First-principles data

compound  space group  method  remark  result
PbRuP2  No. 160  PET-OMat-S (machine-learned potential)  -  elastic stiffness constant C11 99.37 GPa; elastic stiffness constant C12 76.69 GPa; elastic stiffness constant C13 44.66 GPa; elastic stiffness constant C33 59.08 GPa; elastic stiffness constant C44 -5.21 GPa
Al4SbAs3  P-43m  PBEsol  -  density ρ 3.859 g/cc; nearest-neighbor distance averaged over all atoms 2.499 Å; unit-cell parameter a 5.805 Å; mean distance between the aluminum site and the 4 closest atoms 2.515 Å
ilmenite-type silver metaantimonate  -  PBE  doubtful: the cell is unstable against strain in DFT  elastic stiffness constant C11 176.2 GPa; elastic stiffness constant C12 90.60 GPa; elastic stiffness constant C13 50.22 GPa; elastic stiffness constant C33 91.29 GPa; elastic stiffness constant C44 -8.88 GPa
Sr2MnCoO6  P4/mmm  SevenNet-l3i5 (machine-learned potential)  -  V/N 11.7 Å^3/atom